Calculated properties

| crystal | case | functional | remark | result |
|---|---|---|---|---|
| clean (110) face of SnO$_2$ in the rutile structure | Hf atom (in Cl3Hf; bonded to 3 Cl, and to 3 O of the surface) of the adsorbed product of the step HfCl4 → HfCl3* + Cl*, surface coverage 0.78 nm⁻² | r²SCAN+rVV10 | the product may have lower forms | shortest bond length Hf-Cl 2.30 Å; longest bond length Hf-Cl 2.54 Å; shortest bond length Hf-O (to the surface) 2.03 Å; longest bond length Hf-O (to the surface) 2.41 Å; height above the adsorbate-free surface's top heavy atom 1.0 Å |
| Si$_{0.5}$Ge$_{0.5}$(100)-(2×1):H with one H per dimer atom | Hf atom (bonded to 4 Cl and H) of intact adsorbed HfCl4, surface coverage 0.82 nm⁻² | r²SCAN+rVV10 | one random arrangement of the alloy | shortest bond length Hf-Cl 2.30 Å; longest bond length Hf-Cl 2.32 Å; bond length Hf-H 2.31 Å; height above the adsorbate-free surface's top heavy atom 3.1 Å |
| (101) face of alpha-cristobalite SiO$_2$ carrying 4.9 hydroxyls per square nanometre as single silanols | Hf atom (in Cl2HHfS; bonded to 2 Cl and S, and to 2 O of the surface) of the adsorbed product of the step O-HfCl3* + H2S → O-HfCl2(SH)* + HCl (earlier: HfCl4 binds at O-H and loses Cl as HCl), surface coverage 0.61 nm⁻² | r²SCAN+rVV10 | the product may have lower forms | shortest bond length Hf-Cl 2.32 Å; longest bond length Hf-Cl 2.37 Å; bond length Hf-S 2.48 Å; shortest bond length Hf-O (to the surface) 1.92 Å; longest bond length Hf-O (to the surface) 2.35 Å; height above the adsorbate-free surface's top heavy atom 1.3 Å |
| Si(100)-(2×1):F with F–Si–Si–F dimers | Hf atom (bonded to 4 Cl, and to F of the surface) of intact adsorbed HfCl4, surface coverage 0.85 nm⁻² | r²SCAN+rVV10 | at best metastable, as a reacted form is lower | shortest bond length Hf-Cl 2.29 Å; longest bond length Hf-Cl 2.34 Å; bond length Hf-F (to the surface) 2.49 Å; height above the adsorbate-free surface's top heavy atom 1.6 Å |
| clean (111) facet of bixbyite-structured In$_2$O$_3$ | Hf atom (in Cl3Hf; bonded to 3 Cl, and to 2 O of the surface) of the adsorbed product of the step HfCl4 → HfCl3* + Cl*, surface coverage 0.56 nm⁻² | r²SCAN+rVV10 | the product may have lower forms | shortest bond length Hf-Cl 2.32 Å; longest bond length Hf-Cl 2.64 Å; shortest bond length Hf-O (to the surface) 1.98 Å; longest bond length Hf-O (to the surface) 2.11 Å; height above the adsorbate-free surface's top heavy atom 1.6 Å |